Computed values

[r²SCAN+U] CoF6Fr2Li (space group C2/m): net moment = 0.00 μB/atom
[DFT (r2SCAN)] FeKS3Ti (space group Cmcm): net moment = 0.00 μB/atom